Simulation summary

Al4P2AsSb in Amm2, neutral As vacancy, 32-atom cell; DFT (r2SCAN); total spin magnetic moment of the cell 1 μ_B; highest spin moment of any atom 0.086 μ_B
orthorhombic ordered CdS₀.₂₅Se₀.₇₅ in Pmn2₁, tellurium replacing selenium (site 1 of 2), 1 in 12; DFT (r2SCAN); substitutional energy 0.49 eV
rhombohedral BaPt₂CuGa₄ in R-3m, neutral barium vacancy, 32-atom cell, from the pure elements; DFT (r2SCAN); defect formation enthalpy ΔH_f 2.66 eV
monoclinic Zr₃Ta₄C₇ in C2/m, scandium replacing zirconium (site 1 of 2), 1 in 9; HSE12; average DOS within approximately ±0.4 eV of the Fermi level 0.181 states/eV per atom
rhombohedral Y₈ZnP₃Te₄ in R-3m, neutral tellurium vacancy (site 1 of 2), 32-atom cell; DFT (r2SCAN); average DOS within approximately ±0.4 eV of the Fermi level 0.528 states/eV per atom
monoclinic Zr₂HfTaC₂N₂ in C2/m; optPBE-vdW (remark: doubtful: it includes the strain energy of another functional's geometry); formation energy from the elements -1.36 eV/atom
NbSn2Se5S in Cm; HSE06+D3(BJ); average DOS within approximately ±0.4 eV of the Fermi level 0.178 states/eV per atom; formation energy referenced to the C2/m phases of NbSn₂S₆ and NbSn₂Se₆ -0.991 meV/atom
orthorhombic TiW₂NbO₈ in Imm2, (010) slab, 10.3 Å film; TM; work function 4.16 eV
monoclinic ZnIn₂GeO₆ in C2/m, neutral germanium on the indium site, 40-atom cell, from the pure elements; r2SCAN+SOC; defect formation enthalpy ΔH_f 1.93 eV
rhombohedral Zr₆TiC₇ in R-3m, neutral carbon vacancy (site 3 of 4), 42-atom cell, from the pure elements; DFT (r2SCAN); defect formation enthalpy ΔH_f 1.08 eV
monoclinic MgSbSe₂I in C2/m, (010) slab, 4.0 Å film; hybrid DFT (HSE06); electron affinity 3.64 eV
shandite-type Pd₃Tl₂S₂, neutral sulfur on the thallium site (6-fold site), 28-atom cell; DFT (LDA); average DOS within approximately ±0.4 eV of the Fermi level 0.558 states/eV per atom
HfIrRhSn in I-4m2, Ta substituting for Hf, 1 in 8; r2SCAN+D3(BJ)+SOC (remark: doubtful: it includes the strain energy of another functional's geometry); substitutional energy 1.50 eV
trigonal TlNiGaF₆ in P312, (11-20) slab, 10.4 Å film; DFT (r2SCAN); net magnetic moment μ 0.22 μB per atom
Rb2Be8AsP5 in P2/m; PET-MAD-S 1.6 (machine-learned potential); volume 16.5 Å3/atom
monoclinic MgAl₂GeO₆ in C2/c, gold replacing magnesium, 1 in 4; hybrid DFT (HSE06); calculated largest gap near E_F 2.262 eV; calculated energy of the lowest unoccupied state relative to the highest occupied state 1.980 eV; total spin magnetic moment of the cell 1 μ_B; highest spin moment of any atom 0.524 μ_B